DFT results

| compound | space group | system | functional | magnetization M [μB/atom] |
|---|---|---|---|---|
| Ge1 Ni1 Si1 | - | (110) thin film, t ≈ 8 Å, outermost Si atoms replaced with V | DFT (PBEsol) | 0.28 |
| L10 NiFe | P4/mmm | (110) surface, 10.5 Å film | DFT (PBE) | 1.70 |